Calculated properties

Crystal, Case, Functional, Remark, Result
unimolecular decomposition of the free ReO3(OH) cation to O + ReO2(OH)⁺, -, ωB97M-V//ωB97X-D3(BJ), not checked against measurements, 0 K dissociation energy 3.61 eV
"amorphous mixed oxide of indium, gallium and zinc in the atomic proportions 1:3:6", "In atom (bonded to 5 O; 3.65 Å from the defect) at an O vacancy holding one H (charge -1; as H on metal; the missing O was bonded to 1 Ga and 2 Zn; nearest metals Ga at 1.5 Å, Zn at 1.7 Å, Zn at 1.8 Å, Zn at 2.7 Å and Ga at 3.3 Å)", LAK on r2SCAN geometries, "such values missed their lab check, which had only other elements; a learned potential made the glass; metals trap two of the electrons, and in HSE06 such forms are almost never as stable as charge +1; the sign means little, as η is near 1", C_Q (e²qQ/h) of ¹¹⁵In -128 MHz